According to optB88-vdW//rev-vdW-DF2, the reaction Mo(PhEt)2* + O* → Mo(cyclo[C(CHCH3)CHCHCHCHCH])(PhEt)* + OH* on Mo(111) (PhEt: ethylbenzene) (remark: this method puts whole depositions too far uphill; an adsorbate's ring lies on the surface, and has nearly left its metal) has a reaction energy (each species adsorbed separately) of -2.51 eV. At the optB88-vdW//rev-vdW-DF2 level, the reaction NiCp(NO)* + H* → Ni(NO)* + CpH* on Al-terminated Ni2Al3(10-11) (remark: this method puts whole depositions too far uphill; a ligand is bound by another atom than usual) shows a reaction energy (each species adsorbed separately) of -0.45 eV.